Simulation summary

Formula  Space group  Functional  Average volume per atom [Å³/atom]
TiNb2Mo4Al  C2/m  PET-OMat-S (machine-learned potential)  16